Relaxed structures from a DFT study of the etch step CH3F(g) → CH3 (on 1 Mo) + F (on 1 Mo) (CH3F breaking its C-F bond) on bare β-Mo2N(001)

They can include metastable forms and reference structures, such as a clean host or a free molecule. Learned potentials proposed many of the starting structures, and made any amorphous part.

A slab (CFH3Mo64N32, net moment 0.1 μB), relaxed in r2SCAN+rVV10 with the first 48 atoms held:
101
Lattice="12.0144 0 0 0 12.0144 0 0 0 22.5" pbc="T T F"
Mo 3.004 0 6
Mo 9.011 0 6
Mo 0 3.004 6
Mo 6.007 3.004 6
Mo 3.004 6.007 6
Mo 9.011 6.007 6
Mo 0 9.011 6
Mo 6.007 9.011 6
N 4.505 1.502 6.111
N 10.513 1.502 6.111
N 1.502 4.505 6.111
N 7.509 4.505 6.111
N 4.505 7.509 6.111
N 10.513 7.509 6.111
N 1.502 10.513 6.111
N 7.509 10.513 6.111
Mo 0 0 6.221
Mo 6.007 0 6.221
Mo 3.004 3.004 6.221
Mo 9.011 3.004 6.221
Mo 0 6.007 6.221
Mo 6.007 6.007 6.221
Mo 3.004 9.011 6.221
Mo 9.011 9.011 6.221
Mo 1.502 1.502 7.975
Mo 7.509 1.502 7.975
Mo 4.505 4.505 7.975
Mo 10.513 4.505 7.975
Mo 1.502 7.509 7.975
Mo 7.509 7.509 7.975
Mo 4.505 10.513 7.975
Mo 10.513 10.513 7.975
N 3.004 0 8.085
N 9.011 0 8.085
N 0 3.004 8.085
N 6.007 3.004 8.085
N 3.004 6.007 8.085
N 9.011 6.007 8.085
N 0 9.011 8.085
N 6.007 9.011 8.085
Mo 4.505 1.502 8.196
Mo 10.513 1.502 8.196
Mo 1.502 4.505 8.196
Mo 7.509 4.505 8.196
Mo 4.505 7.509 8.196
Mo 10.513 7.509 8.196
Mo 1.502 10.513 8.196
Mo 7.509 10.513 8.196
N 1.502 1.5 10.078
N 7.505 1.498 10.075
N 4.505 4.504 10.076
N 10.512 4.505 10.082
N 1.504 7.512 10.077
N 7.507 7.509 10.078
N 4.504 10.512 10.051
N 10.511 10.511 10.076
Mo 0.001 0.001 10.179
Mo 3.003 3.002 10.181
Mo 9.007 2.999 10.184
Mo 0.005 6.012 10.186
Mo 6.01 6.008 10.179
Mo 3.011 9.018 10.172
Mo 9.009 9.009 10.18
Mo 5.999 12.007 10.169
Mo 9.011 -0.001 10.302
Mo 0 3.003 10.305
Mo 6.006 3.003 10.302
Mo 3 6.003 10.301
Mo 9.011 6.007 10.305
Mo 6.002 9.018 10.31
Mo 12.011 9.009 10.302
Mo 3.009 12.009 10.311
Mo 4.513 1.51 11.96
Mo 10.517 1.5 11.958
Mo 1.503 4.5 11.965
Mo 7.508 4.511 11.959
Mo 4.496 7.497 11.956
Mo 10.506 7.51 11.964
Mo 1.49 10.504 11.957
Mo 7.517 10.521 11.96
Mo 1.506 1.496 12.067
Mo 7.531 1.523 12.065
Mo 4.503 4.508 12.067
Mo 10.512 4.506 12.07
Mo 1.479 7.485 12.067
Mo 7.501 7.516 12.068
Mo 4.508 10.512 12.087
Mo 10.514 10.512 12.066
N 6.018 0.01 12.324
N 2.992 9.003 12.328
N 0 0 12.358
N 3.004 3.002 12.362
N 9.02 3.012 12.367
N 6.007 6.007 12.36
N 12.005 5.998 12.374
N 9.01 9.012 12.361
F 4.522 10.547 14.413
H 5.115 8.678 14.934
H 3.348 9.001 15.01
C 4.341 9.391 15.219
H 4.448 9.718 16.25

A slab (CFH3Mo64N32, net moment 0.2 μB), relaxed in r2SCAN+rVV10 with the first 48 atoms held:
101
Lattice="12.0144 0 0 0 12.0144 0 0 0 22.5" pbc="T T F"
Mo 3.004 0 6
Mo 9.011 0 6
Mo 0 3.004 6
Mo 6.007 3.004 6
Mo 3.004 6.007 6
Mo 9.011 6.007 6
Mo 0 9.011 6
Mo 6.007 9.011 6
N 4.505 1.502 6.111
N 10.513 1.502 6.111
N 1.502 4.505 6.111
N 7.509 4.505 6.111
N 4.505 7.509 6.111
N 10.513 7.509 6.111
N 1.502 10.513 6.111
N 7.509 10.513 6.111
Mo 0 0 6.221
Mo 6.007 0 6.221
Mo 3.004 3.004 6.221
Mo 9.011 3.004 6.221
Mo 0 6.007 6.221
Mo 6.007 6.007 6.221
Mo 3.004 9.011 6.221
Mo 9.011 9.011 6.221
Mo 1.502 1.502 7.975
Mo 7.509 1.502 7.975
Mo 4.505 4.505 7.975
Mo 10.513 4.505 7.975
Mo 1.502 7.509 7.975
Mo 7.509 7.509 7.975
Mo 4.505 10.513 7.975
Mo 10.513 10.513 7.975
N 3.004 0 8.085
N 9.011 0 8.085
N 0 3.004 8.085
N 6.007 3.004 8.085
N 3.004 6.007 8.085
N 9.011 6.007 8.085
N 0 9.011 8.085
N 6.007 9.011 8.085
Mo 4.505 1.502 8.196
Mo 10.513 1.502 8.196
Mo 1.502 4.505 8.196
Mo 7.509 4.505 8.196
Mo 4.505 7.509 8.196
Mo 10.513 7.509 8.196
Mo 1.502 10.513 8.196
Mo 7.509 10.513 8.196
N 1.504 1.499 10.074
N 7.505 1.503 10.074
N 4.506 4.5 10.076
N 10.51 4.504 10.077
N 1.501 7.509 10.077
N 7.507 7.507 10.078
N 4.503 10.514 10.075
N 10.513 10.512 10.077
Mo 6 0.007 10.183
Mo 3.013 2.993 10.187
Mo 9.009 3.005 10.179
Mo 6.009 6.004 10.18
Mo 12.012 6.01 10.177
Mo 3.002 9.012 10.179
Mo 9.014 9.009 10.178
Mo 0.002 12.012 10.179
Mo 3.007 0.002 10.309
Mo 0 3.006 10.301
Mo 6.002 2.998 10.311
Mo 3 6.003 10.301
Mo 9.009 6.006 10.304
Mo -0.001 9.01 10.305
Mo 6.01 9.012 10.302
Mo 9.007 12.011 10.302
Mo 4.504 1.501 11.999
Mo 10.513 1.503 11.959
Mo 1.495 4.507 11.965
Mo 7.509 4.504 11.958
Mo 4.505 7.509 11.962
Mo 10.513 7.51 11.967
Mo 1.502 10.512 11.96
Mo 7.513 10.508 11.965
Mo 1.475 1.506 12.061
Mo 7.532 1.494 12.063
Mo 4.501 4.536 12.063
Mo 10.515 4.502 12.067
Mo 1.508 7.507 12.067
Mo 7.506 7.509 12.068
Mo 4.51 10.491 12.063
Mo 10.511 10.514 12.068
N 2.994 3.017 12.346
N 6.02 12.001 12.342
N 9.013 3.005 12.359
N 6.011 6.012 12.365
N 12.012 6.011 12.355
N 3.003 9.008 12.363
N 9.013 9.006 12.358
N 12.009 12.011 12.361
F 4.559 1.489 14.358
H 2.718 0.857 14.932
H 3.01 2.63 15.009
C 3.426 1.643 15.197
H 3.782 1.535 16.219

A slab (CFH3Mo64N32, net moment 0.2 μB), relaxed in r2SCAN+rVV10 with the first 48 atoms held:
101
Lattice="12.0144 0 0 0 12.0144 0 0 0 22.5" pbc="T T F"
Mo 3.004 0 6
Mo 9.011 0 6
Mo 0 3.004 6
Mo 6.007 3.004 6
Mo 3.004 6.007 6
Mo 9.011 6.007 6
Mo 0 9.011 6
Mo 6.007 9.011 6
N 4.505 1.502 6.111
N 10.513 1.502 6.111
N 1.502 4.505 6.111
N 7.509 4.505 6.111
N 4.505 7.509 6.111
N 10.513 7.509 6.111
N 1.502 10.513 6.111
N 7.509 10.513 6.111
Mo 0 0 6.221
Mo 6.007 0 6.221
Mo 3.004 3.004 6.221
Mo 9.011 3.004 6.221
Mo 0 6.007 6.221
Mo 6.007 6.007 6.221
Mo 3.004 9.011 6.221
Mo 9.011 9.011 6.221
Mo 1.502 1.502 7.975
Mo 7.509 1.502 7.975
Mo 4.505 4.505 7.975
Mo 10.513 4.505 7.975
Mo 1.502 7.509 7.975
Mo 7.509 7.509 7.975
Mo 4.505 10.513 7.975
Mo 10.513 10.513 7.975
N 3.004 0 8.085
N 9.011 0 8.085
N 0 3.004 8.085
N 6.007 3.004 8.085
N 3.004 6.007 8.085
N 9.011 6.007 8.085
N 0 9.011 8.085
N 6.007 9.011 8.085
Mo 4.505 1.502 8.196
Mo 10.513 1.502 8.196
Mo 1.502 4.505 8.196
Mo 7.509 4.505 8.196
Mo 4.505 7.509 8.196
Mo 10.513 7.509 8.196
Mo 1.502 10.513 8.196
Mo 7.509 10.513 8.196
N 1.504 1.499 10.075
N 7.505 1.503 10.074
N 4.506 4.5 10.075
N 10.51 4.504 10.077
N 1.501 7.509 10.077
N 7.508 7.506 10.078
N 4.504 10.514 10.075
N 10.513 10.513 10.077
Mo 0.002 -0.001 10.181
Mo 6 0.007 10.184
Mo 3.013 2.994 10.187
Mo 9.009 3.006 10.179
Mo 6.01 6.004 10.181
Mo 12.012 6.01 10.177
Mo 3.002 9.012 10.178
Mo 9.014 9.008 10.178
Mo 3.007 0.002 10.309
Mo 0 3.006 10.3
Mo 6.002 2.997 10.311
Mo 2.999 6.003 10.301
Mo 9.009 6.006 10.306
Mo -0.001 9.011 10.305
Mo 6.01 9.012 10.301
Mo 9.007 12.01 10.302
Mo 4.503 1.499 11.999
Mo 10.511 1.502 11.963
Mo 1.498 4.51 11.966
Mo 7.509 4.505 11.959
Mo 4.504 7.506 11.961
Mo 10.511 7.509 11.968
Mo 1.502 10.513 11.961
Mo 7.513 10.508 11.966
Mo 1.474 1.506 12.062
Mo 7.533 1.494 12.063
Mo 4.5 4.537 12.063
Mo 10.516 4.499 12.067
Mo 1.504 7.507 12.067
Mo 7.502 7.511 12.068
Mo 4.511 10.488 12.063
Mo 10.511 10.514 12.068
N 2.995 3.017 12.344
N 6.02 12.002 12.343
N 9.012 3.005 12.364
N 6.011 6.011 12.368
N 12.009 6.01 12.356
N 3.002 9.007 12.361
N 9.012 9.007 12.358
N 12.008 12.011 12.366
F 4.56 1.481 14.36
H 2.66 1.077 14.942
H 3.152 2.804 14.985
C 3.454 1.781 15.195
H 3.797 1.652 16.219
